Q: What does r2SCAN+rVV10 give for dicobalt hexacarbonyl tert-butylacetylene adsorbed on hydroxylated monoclinic ZrO2(-111), with 4.5 bridging OH per nm² (non-dissociative adsorption, θ = 0.75 nm⁻²) (remark: at best metastable, as a reacted form is lower in r2SCAN+rVV10)?
A: The substrate deformation energy E_def,sub is 0.07 eV, the ΔE_def of the adsorbate is 0.03 eV, the interaction energy of adsorbate and substrate frozen in their adsorbed geometries is -1.30 eV and the nonlocal dispersion contribution to the adsorption energy is -0.78 eV.

Task: estimate the HSE06-D3(BJ)//r2SCAN+rVV10 with a ωB97M-V cluster correction result for the reaction O-MoCl4* + AlEt3 → O-MoEtCl3* + AlEt2Cl (ligand swap with a co-reactant; following O-H* + MoCl5 → O-MoCl4* + HCl; the grafted Mo is bonded to one O of the surface) on hydroxylated α-cristobalite SiO2(101) with 4.9 single silanols per nm² (1.63 nm² slab cell) (remark: not checked against measurements; no saddle was found; the barrier from the intact adsorbed state is unknown).
Answer: overall reaction barrier, maximum energy rise from any state to a subsequent state, including product desorption 1.36 eV

Q: What does r2SCAN+rVV10 give for wz-AlN:In,Y with 8.33% In and 8.33% Y as percentages of all cation sites (zero stress, one Al40In4Y4N48 special quasirandom structure (SQS))?
A: The c-axis longitudinal acoustic velocity with piezoelectric stiffening is 9.45 km s⁻¹.

Task: estimate the HSE06-D3(BJ)//r2SCAN+rVV10 result for the reaction O-H* + HfCp(NMe2)3 → O-Hf(C5H5)(NMe2)2* + HNMe2 (HfCp(NMe2)3 = (cyclopentadienyl)tris(dimethylamido)hafnium) at a full inhibitor layer of isopropanol (bound by iPrOH + OH* → C3H7O* + H2O; 5.0 per nm²), less one molecule per cell, on amorphous HfO2 with 6.7×10¹⁴ OH/cm² (lateral cell area: 1.19 nm²) (remark: not checked against measurements; from a constrained structure, not a true saddle; one patch of a glass that a learned potential made).
Answer: apparent barrier (transition state vs. separated reactants) 3.70 eV, ΔE‡ (from the adsorbed state) 4.45 eV and increase in TS energy caused by the inhibitor, relative to the uninhibited surface, each at its best site 5.45 eV

Q: What does PBEsol ΔSCF on r2SCAN+rVV10 geometries give for a C atom (in C14H16Ru; bonded to 2 H and 2 C; one of 2 alike) of reacted Ru(EtCp)2 (split into C14H16Ru (on Ru) and 2 × H (on Ru)) on pristine ruthenium (0001) substrate (surface concentration Γ = 0.99 nm⁻²) (remark: its lab check passed, but had no case like this; other products may be lower; the hole is probably overscreened in this small cell; a charge-transfer final state, so the main line may lie higher)?
A: The C 1s binding energy (referenced to the Fermi level, calibrated to one measured line) is 285.65 eV.

Q: What does HSE give for a regular indium–oxygen bond near the interface of amorphous SiO2 deposited on amorphous InGaZnO4 (model 2) (0.2 Å into the amorphous SiO2 from interface 2, total charge 0, reaction: In-O + H2O → In-OH + H-O) (remark: one path at one site in one model; the bonds that change differ from those named; not checked against measurements)?
A: The reverse barrier is 0.50 eV.

Q: What does r²SCAN give for the 12 non-hydroxyl O atoms (those within 4 Å of the defect) at interstitial H (charge -1; as a hydroxyl; nearest metals In at 2.5 Å, Ga at 2.5 Å, In at 2.6 Å, In at 2.6 Å and In at 2.9 Å) in amorphous In-Ga oxide (In:Ga = 2:1) (remark: not checked against measurements; a learned potential made the glass; it may ionize in a larger cell; metals trap two of the electrons, and in HSE06 such forms are almost never as stable as charge +1; includes a lasting rearrangement of the glass; without the cell's charged background, about 0.2 eV higher per unit of positive charge)?
A: The mean initial-state ΔE_B(O 1s) relative to the same atoms with no defect is -0.02 eV.

Q: What does r2SCAN+rVV10//rev-vdW-DF2 give for WOBr adsorbed on W(110) (remark: the same calculation in rev-vdW-DF2 missed its lab check on binding energies)?
A: The harmonic-oscillator adsorption free energy at 10 Pa, 200 °C is -5.35 eV, the harmonic-oscillator adsorption free energy at 10 Pa, 300 °C is -5.05 eV and the harmonic-oscillator adsorption free energy at 10 Pa, 400 °C is -4.75 eV.

Q: What does PBE0-D3(BJ)//ωB97X-D3(BJ) give for the gas-phase dissociation CoCp(CO) → Co(CO) + Cp (remark: not checked against measurements)?
A: The dissociation energy at 0 K is 3.84 eV.

Task: estimate the r2SCAN+rVV10 result for the band of the Ge-H stretch of GeH bonded to three Si (one mode per cell) at the reacting site before the step Cl* + H* → HCl(g) (at neighbouring atoms of two dimers in one row (Ge-Cl and Ge-H)) on otherwise clean Si(001)-2×1 (2.4 nm² cell).
Answer: harmonic vibrational wavenumber ν̃ 2107 cm⁻¹, ν_anh (Morse estimate) 2026 cm⁻¹ and ω_harm (D in place of H) 1500 cm⁻¹

Q: What does ωB97M-V//r2SCAN+rVV10 give for the reaction Si-H* + BuSH → Si-SBu* + H2 (BuSH = butanethiol) on (0001) face of beta-Si3N4 carrying 6.0 silicon-hydrogen bonds and 6.0 NH groups per square nanometre (lateral cell area: 1.50 nm²) (remark: r2SCAN+rVV10 missed its lab check on barriers)?
A: The ΔE‡ (from the adsorbed state) is 2.31 eV and the apparent barrier (transition state vs. separated reactants) is 1.68 eV.

Q: What does r²SCAN give for an O atom (bonded to 1 In, 1 Ga and 1 Zn; 3.46 Å from the defect) at an O vacancy holding one H (charge -1; as H on metal; the missing O was bonded to 2 In and 1 Zn; nearest metals In at 1.9 Å, In at 2.0 Å, In at 2.6 Å, Ga at 3.2 Å and Ga at 3.3 Å) in melt-quenched amorphous InGaZnO4 (quench rate 270 K/ps) (remark: not checked against measurements; a learned potential made the glass; metals trap two of the electrons, and in HSE06 such forms are almost never as stable as charge +1; includes a lasting rearrangement of the glass; without the cell's charged background, about 0.2 eV higher per unit of positive charge; with the core hole its sign may differ)?
A: The initial-state ΔBE(O 1s) vs. the O mean in the defect-free film is 0.18 eV and the O 1s binding energy shift without final-state effects, relative to the same atom in the absence of the defect is 0.16 eV.

Q: What does r²SCAN give for body-centred cubic molybdenum (110) surface carrying one sulfur adatom per surface cell (lateral cell area of 112 Å²)?
A: The d(Mo–S), mean over bonds between added atoms and substrate is 2.57 Å.

Task: estimate the r2SCAN+rVV10 result for HfO2 in the tetragonal P42/nmc phase with 6.25% lutetium and 6.25% niobium substitution on the cation sublattice (zero stress, one Hf28Lu2Nb2O64 special quasirandom structure (SQS)) (remark: the tetragonal cell is distorted, and is tetragonal only on average; the cell is held, and may deform if free).
Answer: mean Born effective charge on Lu atoms 3.95 e, mean Born effective charge on Hf atoms 5.29 e, mean Born effective charge on Nb atoms 6.01 e and mean Born effective charge on O atoms -2.62 e

Q: What does r2SCAN-D4//ωB97X-D3(BJ) give for the CCl2I⁺ + F + 2e⁻ channel in electron ionization of gaseous CFCl2I?
A: The thermodynamic threshold (T = 0 K) is 12.07 eV.

Task: estimate the PBEsol on rescaled r2SCAN geometries result for an isolated [110] nanowire with a diameter of 0.76 nm, made of AlTi (#123) (indices of the four-atom cell, 8 atoms per repeat, as Al4Ti4).
Answer: N(E_F) 1.12 states/(eV atom)